First-principles data

oxidation of the Si–H bond in Si(OH)3-H by peracetic acid in aqueous solution, 3 addl. explicit H2O, 1 M etchant, alt. path (not lowest found), stepwise oxidation by r²SCAN-D4/SMD//B3LYP-D4 (remark: this method missed its lab check) => Gibbs energy of activation at 25 °C taken as the largest increase from the reactants or any preceding minimum 54.3 kJ mol⁻¹
F⁻ attack on a GeH(SiH3)F-SiH3 cluster representing SiGe with Ge–Si bond rupture in aqueous medium, 1 M etchant, 3 more waters treated explicitly, associative channel by PBE0-D3(BJ)/SMD//B3LYP-D4 (remark: this method missed its lab check; ωB97M-V's barriers for Ge and SiGe are far above those from measured etch rates) => Gibbs energy of activation at 25 °C taken as the largest increase from the reactants or any preceding minimum 147.7 kJ mol⁻¹, per-bond log10 TST rate (rate in s⁻¹) for 1 M etchant at T = 25 °C -13.1
Si–C acid hydrolysis by H3O⁺(aq) in SiC or SiCO modeled as a Si(OH)3-CH2SiH3 cluster, 1 further explicit water, etchant at 1 mol/L, dissociative path by ωB97M-V/C-PCM//B3LYP-D4 (remark: this method missed its lab check; with so few waters the separated reactants lie too high, so the etchant seems too reactive) => Gibbs energy of activation at 25 °C taken as the largest increase from the reactants or any preceding minimum 143.1 kJ mol⁻¹, per-bond log10 TST rate (rate in s⁻¹) for 1 M etchant at T = 25 °C -12.3
cleavage of the Si–F bond in Si(SiH3)3–F (a cluster model of halogen-etched silicon) by NH3 in aqueous solution, 1 M etchant, 3 more waters treated explicitly, associative channel by DLPNO-CCSD(T)/CBS//B3LYP-D4 plus ωB97M-V/SMD solvation (remark: this method missed its lab check) => Gibbs energy of activation at 25 °C taken as the largest increase from the reactants or any preceding minimum 88.7 kJ mol⁻¹, per-bond log10 TST rate (rate in s⁻¹) for 1 M etchant at T = 25 °C -2.7
the aqueous cleavage of the Al-N bond of Al(OH)2(H2O)-NHAl(OH)2(H2O) (a cluster model of AlN) by HO2⁻ (keeping its O-O bond), 3 further explicit waters, etchant at 1 mol/L, a path on which the metal first binds the new group by LC-ωPBE-D3(BJ)/SMD//B3LYP-D4 (remark: this method missed its lab check; the metal has fewer neighbors than in many solids, so may react far more easily than its film; the metal may hold too few waters; ωB97M-V's barriers on metals are below measured ones; forms with a further bridge, which can be much lower, were left out) => Gibbs energy of activation at 25 °C taken as the largest increase from the reactants or any preceding minimum 72.1 kJ mol⁻¹, per-bond log10 TST rate (rate in s⁻¹) for 1 M etchant at T = 25 °C 0.2
the aqueous cleavage of the Si-O bond of Si(OSiH3)3-OSiH3 (a cluster model of SiO2) by acid hydrolysis with H3O⁺, 3 further explicit waters, etchant at 1 mol/L, an alternative to the lowest path found, associative path by PBE0-D3(BJ)/SMD//B3LYP-D4 (remark: this method missed its lab check; probably too high, as the hydronium must stay beside the bond) => Gibbs energy of activation at 25 °C taken as the largest increase from the reactants or any preceding minimum 101.3 kJ mol⁻¹
the aqueous cleavage of the Si-O bond of Si(OH)3-OSO2OH (a cluster model of SiO2 in sulfuric acid) by H3PO4, 3 further explicit waters, etchant at 1 mol/L, associative path by ωB97M-V/C-PCM//B3LYP-D4 (remark: this method missed its lab check) => Gibbs energy of activation at 25 °C taken as the largest increase from the reactants or any preceding minimum 36.9 kJ mol⁻¹, per-bond log10 TST rate (rate in s⁻¹) for 1 M etchant at T = 25 °C 6.3
Si–O bond-breaking reaction with two HF in aqueous etching of SiO2, modeled by the Si(OSiH3)2F-OSiH3 cluster, with 3 extra water molecules treated explicitly, 1 mol L⁻¹ preassembled etchant, via an associative pathway by ωB97M-V/C-PCM//B3LYP-D4 (remark: this method missed its lab check) => Gibbs energy of activation at 25 °C taken as the largest increase from the reactants or any preceding minimum 75.1 kJ mol⁻¹, log10 of the reaction rate per bond in 1/s from the Eyring equation at 25 °C with the preassociated etchant complex at 1 M -0.4
the aqueous cleavage of the Si-O bond of SiF3-OSi(OH)3 (a cluster model of SiO2) by water (helped by NH4⁺), 3 further explicit waters, etchant at 1 mol/L, associative path by PBE0-D3(BJ)/SMD//B3LYP-D4 (remark: this method missed its lab check) => Gibbs energy of activation at 25 °C taken as the largest increase from the reactants or any preceding minimum 41.7 kJ mol⁻¹, per-bond log10 TST rate (rate in s⁻¹) for 1 M etchant at T = 25 °C 5.5
Si-H bond cleavage in SiH(GeH3)F-H (SiGe cluster model) by aqueous HF, 1 M etchant, 3 more waters treated explicitly, associative channel by LC-ωPBE-D3(BJ)/SMD//B3LYP-D4 (remark: this method missed its lab check) => Gibbs energy of activation at 25 °C taken as the largest increase from the reactants or any preceding minimum 65.8 kJ mol⁻¹, per-bond log10 TST rate (rate in s⁻¹) for 1 M etchant at T = 25 °C 1.3
NH3-promoted Si–C hydrolysis in water of SiF3-CH3 (a cluster model of low-k organosilicate glass), extra explicit waters: 3, etchant: 1 M, mechanism: associative, path: alternative to the lowest found by DLPNO-CCSD(T)/CBS//B3LYP-D4 plus ωB97M-V/SMD solvation (remark: this method missed its lab check) => Gibbs energy of activation at 25 °C taken as the largest increase from the reactants or any preceding minimum 152.2 kJ mol⁻¹
aqueous cleavage of the Ge-Ge bond of GeH3-GeH3 (a cluster model of germanium) by HF, direct mechanism with no adduct intermediate, 3 additional explicit waters, etchant concentration 1 mol/L by ωB97M-V/SMD//B3LYP-D4 (remark: this method missed its lab check; ωB97M-V's barriers for Ge and SiGe are far above those from measured etch rates) => Gibbs energy of activation at 25 °C taken as the largest increase from the reactants or any preceding minimum 156.2 kJ mol⁻¹, per-bond log10 TST rate (rate in s⁻¹) for 1 M etchant at T = 25 °C -14.6, common logarithm of the per-bond second-order rate constant k2 in L mol⁻¹ s⁻¹ (Eyring theory, 25 °C, infinite dilution) -14.6
aqueous cleavage of the Ge-O bond of Ge(OH)3-OSiH3 (a cluster model of SiGe's oxide) by HF2⁻ with NH4⁺, with 3 extra water molecules treated explicitly, 1 mol L⁻¹ preassembled etchant, via an associative pathway by r²SCAN-D4/SMD//B3LYP-D4 (remark: this method missed its lab check; the vibrations don't confirm a saddle) => Gibbs energy of activation at 25 °C taken as the largest increase from the reactants or any preceding minimum 24.1 kJ mol⁻¹, log10 of the reaction rate per bond in 1/s from the Eyring equation at 25 °C with the preassociated etchant complex at 1 M 8.6
aqueous oxidation of the Si-Ge bond of SiH2(GeH3)-GeH3 (a cluster model of SiGe) by peracetic acid with HF, extra explicit H2O: 3, etchant: 1 M and preassociated, oxidation: single-step by LC-ωPBE-D3(BJ)/SMD//B3LYP-D4 (remark: this method missed its lab check; ωB97M-V's barriers for Ge and SiGe are far above those from measured etch rates) => Gibbs energy of activation at 25 °C taken as the largest increase from the reactants or any preceding minimum 136.2 kJ mol⁻¹, log10 of the reaction rate per bond in 1/s from the Eyring equation at 25 °C with the preassociated etchant complex at 1 M -11.1
cleavage of the Si–O bond by aqueous OH⁻ in the Si(OH)2F-OSiH3 cluster model of SiO2, 1 M etchant, 3 more waters treated explicitly, associative channel by r²SCAN-D4/SMD//B3LYP-D4 (remark: this method missed its lab check) => Gibbs energy of activation at 25 °C taken as the largest increase from the reactants or any preceding minimum 52.4 kJ mol⁻¹, per-bond log10 TST rate (rate in s⁻¹) for 1 M etchant at T = 25 °C 3.6
Si-O hydrolysis step in acidic wet etching of SiO2 (modeled by the Si(OH)3-OSi(OH)3 cluster) with aqueous H3O⁺, extra explicit waters: 4, etchant: 1 M, mechanism: associative, path: alternative to the lowest found by ωB97M-V/SMD//B3LYP-D4 (remark: this method missed its lab check; probably too high, as the hydronium must stay beside the bond) => Gibbs energy of activation at 25 °C taken as the largest increase from the reactants or any preceding minimum 83.5 kJ mol⁻¹
aqueous cleavage of the B-N bond of B(OH)2-NHBH2 (a cluster model of boron nitride) by OH⁻, 1 M etchant, 3 more waters treated explicitly, associative channel by DLPNO-CCSD(T)/CBS//B3LYP-D4 plus ωB97M-V/SMD solvation (remark: this method missed its lab check) => Gibbs energy of activation at 25 °C taken as the largest increase from the reactants or any preceding minimum 87.5 kJ mol⁻¹, per-bond log10 TST rate (rate in s⁻¹) for 1 M etchant at T = 25 °C -2.5
aqueous Si–Si hydrolysis of the silicon model cluster Si(SiH3)2(OH)–SiH3, 4 additional explicit water molecules, pure water, associative pathway, not the lowest one found by PBE0-D3(BJ)/SMD//B3LYP-D4 (remark: this method missed its lab check) => Gibbs energy of activation at 25 °C taken as the largest increase from the reactants or any preceding minimum 103.5 kJ mol⁻¹
Si-C hydrolysis step in acidic wet etching of low-k OSG (modeled by the SiF3-CH3 cluster) with aqueous H3O⁺, extra explicit waters: 4, etchant: 1 M, mechanism: associative, path: alternative to the lowest found by DLPNO-CCSD(T)/CBS//B3LYP-D4 plus ωB97M-V/SMD solvation (remark: this method missed its lab check; probably too high, as the hydronium must stay beside the bond) => Gibbs energy of activation at 25 °C taken as the largest increase from the reactants or any preceding minimum 189.4 kJ mol⁻¹
aqueous cleavage of the Si-N bond of Si(OH)3-NH2 (a cluster model of silicon nitride) by NH2OH (by its O), 1 M etchant, 3 more waters treated explicitly, associative channel by PBE0-D3(BJ)/SMD//B3LYP-D4 (remark: this method missed its lab check; ωB97M-V's Si-N barriers are far below those from measured etch rates) => Gibbs energy of activation at 25 °C taken as the largest increase from the reactants or any preceding minimum 46.1 kJ mol⁻¹, per-bond log10 TST rate (rate in s⁻¹) for 1 M etchant at T = 25 °C 4.7
Si–N bond cleavage in Si(NH2)3-N(CH3)2 (a cluster model of SiCN) by HF together with H3O⁺ in aqueous solution, associative route in 1 M pre-associated etchant with 3 extra explicit solvent waters, an alternative to the lowest-lying route located by PBE0-D3(BJ)/SMD//B3LYP-D4 (remark: this method missed its lab check; ωB97M-V's Si-N barriers are far below those from measured etch rates) => Gibbs energy of activation at 25 °C taken as the largest increase from the reactants or any preceding minimum 49.1 kJ mol⁻¹
cleavage of the In–O bond by aqueous OH⁻ in the InF2(H2O)-OIn(OH)2(H2O) cluster model of In2O3, extra explicit H2O: 3, etchant: 1 mol/L, reaction type: hydrolysis by PBE0-D3(BJ)/SMD//B3LYP-D4 (remark: this method missed its lab check; the metal has fewer neighbors than in many solids, so may react far more easily than its film; the metal may hold too few waters; ωB97M-V's barriers on metals are below measured ones; forms with a further bridge, which can be much lower, were left out) => Gibbs energy of activation at 25 °C taken as the largest increase from the reactants or any preceding minimum 35.9 kJ mol⁻¹, per-bond log10 TST rate (rate in s⁻¹) for 1 M etchant at T = 25 °C 6.5
aqueous-phase scission of the silicon–oxygen bond in Si(OSiH3)2Cl-OSiH3 (a molecular model for SiO2) by H3PO4, 1 M etchant, 3 more waters treated explicitly, associative channel by ωB97M-V/C-PCM//B3LYP-D4 (remark: this method missed its lab check) => Gibbs energy of activation at 25 °C taken as the largest increase from the reactants or any preceding minimum 83.4 kJ mol⁻¹, per-bond log10 TST rate (rate in s⁻¹) for 1 M etchant at T = 25 °C -1.8
aqueous-phase scission of the germanium–sulfur bond in GeH2(OH)-SGeH3 (a molecular model for GeS2) by H3PO4, direct mechanism with no adduct intermediate, 3 additional explicit waters, etchant concentration 1 mol/L by ωB97M-V/C-PCM//B3LYP-D4 (remark: this method missed its lab check) => Gibbs energy of activation at 25 °C taken as the largest increase from the reactants or any preceding minimum 82.5 kJ mol⁻¹, per-bond log10 TST rate (rate in s⁻¹) for 1 M etchant at T = 25 °C -1.7
aqueous-phase scission of the yttrium–oxygen bond in YCl2(H2O)-OY(OH)2(H2O) (a molecular model for Y2O3) by HCl, reactants plus 3 explicit H2O, preformed etchant complex conc. 1 M, incoming group attaches to the metal first by LC-ωPBE-D3(BJ)/SMD//B3LYP-D4 (remark: this method missed its lab check; the metal has fewer neighbors than in many solids, so may react far more easily than its film; the metal may hold too few waters; ωB97M-V's barriers on metals are below measured ones; forms with a further bridge, which can be much lower, were left out) => Gibbs energy of activation at 25 °C taken as the largest increase from the reactants or any preceding minimum 65.5 kJ mol⁻¹, log10 of the reaction rate per bond in 1/s from the Eyring equation at 25 °C with the preassociated etchant complex at 1 M 1.3
the aqueous cleavage of the Si-H bond of Si(GeH3)2(OH)-H (a cluster model of SiGe) by F⁻, 3 further explicit waters, etchant at 1 mol/L, an alternative to the lowest path found, associative path by LC-ωPBE-D3(BJ)/SMD//B3LYP-D4 (remark: this method missed its lab check) => Gibbs energy of activation at 25 °C taken as the largest increase from the reactants or any preceding minimum 98.4 kJ mol⁻¹
hydrolysis of the Ge–Si bond in the SiGe cluster model Ge(SiH3)(OH)2-SiH3 by H2O in aqueous solution, direct mechanism in pure water, no adduct, 3 extra explicit H2O, alternative to the lowest-energy path found by ωB97M-V/C-PCM//B3LYP-D4 (remark: this method missed its lab check; ωB97M-V's barriers for Ge and SiGe are far above those from measured etch rates) => Gibbs energy of activation at 25 °C taken as the largest increase from the reactants or any preceding minimum 165.5 kJ mol⁻¹
aqueous-phase reaction of Si(OH)2F-OH with HF and H3O⁺ that breaks the Si–O bond, with 3 extra water molecules treated explicitly, 1 mol L⁻¹ preassembled etchant, via an associative pathway by DLPNO-CCSD(T)/CBS//B3LYP-D4 plus ωB97M-V/SMD solvation (remark: this method missed its lab check) => Gibbs energy of activation at 25 °C taken as the largest increase from the reactants or any preceding minimum 52.1 kJ mol⁻¹, log10 of the reaction rate per bond in 1/s from the Eyring equation at 25 °C with the preassociated etchant complex at 1 M 3.7
aqueous-phase scission of the tin–oxygen bond in Sn(OH)3-OSn(OH)3 (a molecular model for SnO2) by H2SO4, reactants plus 3 explicit H2O, preformed etchant complex conc. 1 M, incoming group attaches to the metal first by ωB97M-V/SMD//B3LYP-D4 (remark: this method missed its lab check; the metal has fewer neighbors than in many solids, so may react far more easily than its film; the metal may hold too few waters; ωB97M-V's barriers on metals are below measured ones; forms with a further bridge, which can be much lower, were left out) => Gibbs energy of activation at 25 °C taken as the largest increase from the reactants or any preceding minimum 53.9 kJ mol⁻¹, log10 of the reaction rate per bond in 1/s from the Eyring equation at 25 °C with the preassociated etchant complex at 1 M 3.4
aqueous reaction Si(NH2)3-NHSiH3 + F⁻ (Si–N cleavage, SiN_x cluster model), 1 M etchant, 3 more waters treated explicitly, associative channel by ωB97M-V/SMD//B3LYP-D4 (remark: this method missed its lab check; ωB97M-V's Si-N barriers are far below those from measured etch rates) => Gibbs energy of activation at 25 °C taken as the largest increase from the reactants or any preceding minimum 85.3 kJ mol⁻¹, per-bond log10 TST rate (rate in s⁻¹) for 1 M etchant at T = 25 °C -2.2, common logarithm of the per-bond second-order rate constant k2 in L mol⁻¹ s⁻¹ (Eyring theory, 25 °C, infinite dilution) -2.2
aqueous-phase scission of the germanium–tin bond in GeF3-SnH3 (a molecular model for GeSn) by HF, extra explicit waters: 3, etchant: 1 M, mechanism: associative, path: alternative to the lowest found by PBE0-D3(BJ)/SMD//B3LYP-D4 (remark: this method missed its lab check; rough, as a constrained structure stands in for a saddle) => Gibbs energy of activation at 25 °C taken as the largest increase from the reactants or any preceding minimum 185.8 kJ mol⁻¹
aqueous cleavage of the Ge-Si bond of GeH-Si at a corner of a ten-atom cage cut from silicon and capped with H, as on a (111) face, with Si elsewhere (a cluster model of SiGe) by F⁻, 3 additional explicit water molecules, 1 M etchant, direct pathway without an adduct, not the lowest path found by r²SCAN-D4/SMD//B3LYP-D4 (remark: this method missed its lab check; rough, as a constrained structure stands in for a saddle; ωB97M-V's barriers for Ge and SiGe are far above those from measured etch rates) => Gibbs energy of activation at 25 °C taken as the largest increase from the reactants or any preceding minimum 170.1 kJ mol⁻¹